Task: estimate the r2SCAN result for Mn at the Σ3 [1-10] symmetric tilt grain boundary with (111) boundary plane in bcc Mo (substituting for Mo, 5.82 solute atoms per nm²) (remark: the functionals differ on the solute's moment).
Answer: magnetic moment of the Mn solute 1.97 μB

Task: estimate the BEEF-vdW on rescaled rev-vdW-DF2 geometries result for Pt_Cu in CuAl2(001) (θ phase, Al-terminated, site depth 3.5 Å) (remark: the same calculation in rev-vdW-DF2 missed its lab check on pure metals).
Answer: reaction energy ΔE for host + Pt(s) → Pt-substituted host + Cu(s) -1.74 eV

Q: What does optB88-vdW on rev-vdW-DF2 geometries give for an ordered monolayer of the carboxylic acid C7H6O2 (R-COOH → RCOO* + H*, R = phenyl, H* on a surface anion) on α-Al2O3 (surface orientation (0001), no adsorbates) (5.11 molecules per nm², 2 per cell) (remark: not checked against measurements)?
A: The ΔE_rxn per molecule (vs uncoated surface + gas, negative if favourable) is -2.73 eV.

Task: estimate the HSE06 on r2SCAN+rVV10 geometries result for wurtzite AlN with Lu on 8.33% of the cation sites ((0001) film at -2% biaxial strain, one quasi-random Al44Lu4N48 cell, lowest unconstrained path found for polarization reversal in 48 formula units) (remark: not checked against measurements).
Answer: barrier height for polarization switching 77.6 meV per formula unit

Q: What does PBE0-D3(BJ)//ωB97X-D3(BJ) give for the gas-phase electron-impact dissociative ionization BrCN + e⁻ → N⁺ + CBr + 2e⁻ (parent molecule: cyanogen bromide)?
A: The thermodynamic threshold (T = 0 K) is 22.70 eV.

Task: estimate the ωB97M-V/C-PCM//B3LYP-D4 result for the aqueous cleavage of the Si-O bond of Si(OH)2F-OSi(OH)3 (a cluster model of SiO2) by water (helped by H2SO4) (3 further explicit waters, etchant at 1 mol/L, its parts already together, associative path) (remark: this method missed its lab check).
Answer: Gibbs free energy of activation ΔG‡ at 25 °C for the greatest climb from the reactants or any previously reached minimum 65.9 kJ/mol and log10 of the Eyring rate constant per bond (s⁻¹) at 25 °C and 1 M preassociated etchant 1.3

Q: What does r2SCAN+rVV10 give for the reaction GeH4(g) → GeH3* + H* (dissociative adsorption; GeH3 goes to the Sn atom and H to the Ge atom) at neighbouring atoms of two dimers in one row (bare Ge and bare Sn) on adsorbate-free Ge(001)-(2×1) (2.56 nm² cell)?
A: The formed Ge-Sn bond length in the final state (FS) is 2.61 Å and the formed H-Ge bond length in the final state (FS) is 1.55 Å.

Q: What does RPBE on r2SCAN+rVV10 geometries give for the short-circuited Mo/o-Hf0.5Zr0.5O2/Mo heterostructure (polar Pca2_1 phase, all layers (001)-oriented) (8 cation planes thick, ordered alloy, bcc Mo strained to fit the film, abrupt single-domain model, polarization counted from cubic fluorite) (remark: the same calculation in r2SCAN+rVV10 missed its lab check; the electrode is strained by up to 5.6%; includes any change in the interface's bonding)?
A: The ΔφBn on switching P from pointing toward the electrode to pointing away from it is -0.26 eV.

Task: estimate the ωB97M-V//ωB97X-D3(BJ) result for the gas-phase dissociative ionization e⁻ + SiF3(NMe2) → SiF2(NMe2) + F⁺ + 2 e⁻ (remark: not checked against measurements).
Answer: thermodynamic threshold (T = 0 K) 24.42 eV

Task: estimate the r2SCAN+rVV10 result for the etch step (*Si)2(*SiH)GeH + HF(g) → (*Si)2GeHF + *SiH2 (HF breaking the Ge-Si dimer bond) on Si0.5Ge0.5(100)-2×1 capped with one H per dimer atom (at a site where one Ge atom starts bonded to H at 1.54, Si at 2.40, Si at 2.41, Si at 2.44 Å, 1.22 nm² cell) (remark: this method missed its lab check on barriers; one random arrangement of the alloy).
Answer: barrier height measured from the adsorbed state 1.56 eV, transition state energy with respect to the separated reactants 1.39 eV, reverse barrier 1.82 eV and overall barrier height, max(Ej − Ei) for state j after state i 1.56 eV

Task: estimate the LAK on r2SCAN geometries result for 3C-SiC (F-43m) with In on 3.7% of the C sites (1.8×10²¹ cm⁻³) (periodic array of neutral dopants, at the undoped r2SCAN lattice, no spin-orbit coupling) (remark: not checked against measurements; one dopant per cell can't show mixed charge states).
Answer: host-band free-carrier density normalised to the dopant density 0.00

Task: estimate the CCSD(T)//ωB97X-D3(BJ) result for the gas-phase dissociative ionization e⁻ + AsH2(OMe) → AsH(OMe) + H⁺ + 2 e⁻ (remark: not checked against measurements).
Answer: thermodynamic threshold (T = 0 K) 16.58 eV

Q: What does CCSD(T)//PBE0-D3(BJ) give for the gas-phase reaction ZnCl(NHiPr) → ZnCl(NH2) + propene (remark: not checked against measurements)?
A: The single-step barrier height in enthalpy at 298 K is 273.4 kJ/mol.

Task: estimate the rev-vdW-DF2 result for the reaction Ru(EtCp)(dmpd)(g) + 28 H2O(g) → Ru(s) + 14 CO2(g) + 38 H2(g) (dmpd: 2,4-dimethylpentadienyl) (remark: this method missed its lab check, putting depositions too far uphill).
Answer: reaction energy from total electronic energies 13.63 eV, Gibbs free energy change at 200 °C for gaseous reactants and products each at 1 bar -4.91 eV, Gibbs free energy change at 300 °C for gaseous reactants and products each at 1 bar -7.37 eV and Gibbs free energy change at 400 °C for gaseous reactants and products each at 1 bar -9.93 eV

Q: What does HSE06 on r2SCAN geometries give for an In atom (bonded to 6 O; 3.61 Å from the defect) at interstitial H (charge -1; as H on metal; nearest metals In at 1.9 Å, In at 2.3 Å, In at 2.7 Å, In at 3.2 Å and Ga at 3.4 Å) in amorphous indium gallium oxide with an atomic In:Ga ratio of 1:1 (remark: such values missed their lab check, which had only other elements; a learned potential made the glass; usually not the lowest form at this charge)?
A: The ¹¹⁵In quadrupolar coupling constant C_Q is 175 MHz.

Task: estimate the ωB97M-V//r2SCAN+rVV10 result for the reaction [C4H9O3P]H* + Mo(NtBu)2(NMe2)2 → [C4H9O3P]Mo(NtBu)2(NMe2)* + HNMe2 (Mo(NtBu)2(NMe2)2 = bis(tert-butylimido)bis(dimethylamido)molybdenum) at a full inhibitor layer of butylphosphonic acid (bound by BuPO3H2 + OH* → PC4H10O3* + H2O; 3.4 per nm²), less one molecule per cell, on a-SiO2 with a surface OH coverage of 4.1 per nm² (1.45 nm² cell) (remark: not checked against measurements; a chelated product may be lower; one patch of a glass that a learned potential made; the slab has a lower form).
Answer: energy of the adsorbed products relative to the separated reactants -2.08 eV and energy of the separated products relative to the separated reactants -0.76 eV